First-principles data

crystal; space group; theory; bulk modulus B0 [GPa]
BiCs; P212121, no. 19; r2SCAN+rVV10; 12
demicheleite-(I) (bismuth sulfide iodide); -; DFT (r2SCAN); 15
Ba3Y2O6; I4/mmm; DFT (r2SCAN); 91
TiCu3Al; Cmcm; DFT (r2SCAN); 151